Q: What does HISS give for Na2VS2F (space group C2/m)?
A: The magnetic moment per atom is 0.00 μB/atom.

Task: estimate the HSE06 result for MoZn (space group No. 139).
Answer: volume per atom 14.9 Å³/atom

Q: What does PBEsol give for BaAg₂MnS₄ (space group No. 23) (+2.25% shear, axes [001] and [100])?
A: The N(E) within ~0.2 eV of E_F is 0.372 states/eV per atom, the spin polarisation near the Fermi level is 86.35 %, the largest local magnetic moment (spin contribution) is 2.853 Bohr magnetons, the ΔE vs. the undeformed cell is 0.325 meV per atom and the τ_shear is 0.214 GPa.

Task: estimate the SevenNet-0 (machine-learned potential) result for Mg2Ta2O7 (space group C2/m).
Answer: volume per atom 14.0 Å³/atom